formula & space group & system & functional & remark & result & experiment \\
\hline
In$_2$ScAlO$_6$ & No. 187 & neutral O vacancy (next to 3 Al), 40 atoms/cell & DFT (PBEsol) & - & mean outward displacement of first-shell atoms from the defect site 0.049 Å; maximum atomic displacement in the host lattice 0.049 Å & - \\
Cs2FI & R-3m & - & HSE06@PBE & - & computed band gap 4.50 eV & - \\
Al$_6$PAs$_3$Sb$_2$ & No. 25 & neutral As vacancy (site 2 of 3), 24-atom simulation cell, with respect to the elemental phases & DFT (PBEsol) & doubtful: it includes the strain energy of another functional's geometry & ΔE$_f$ 3.21 eV & - \\
HfTaNb$_4$N$_6$ & No. 6 & neutral N vacancy (next to 5 Nb and 1 Ta), 24 atoms/cell & DFT (PBEsol) & - & N(E) within ~0.4 eV of E$_F$ 0.342 states/eV per atom & - \\
pyrite-type PtP$_2$ & - & neutral P vacancy, 24 atoms/cell & PW91 & - & computed largest gap near E$_F$ 0.491 eV; computed energy of the lowest unoccupied state relative to the highest occupied state 0.000 eV & - \\
HfO$_2$(100) surface & No. 137 & t$_{film}$ = 5.3 Å & HSE06@PBE & - & valence band maximum below the vacuum level 5.80 eV & - \\
cubic BaF2 & Fm-3m & (111) surface, 3.6 Å film & DFT (PBE) & - & E$_{surf}$ 0.31 J m-2 & surface energy = 0.28 J/m² ((111) face, cleavage) \\
nitratine (NaNO3) & R-3c & Ge substituting for N, 25% Ge & DFT (LDA) & - & cell spin magnetic moment 0.996 μB; largest atomic spin magnetic moment 0.279 μB & - \\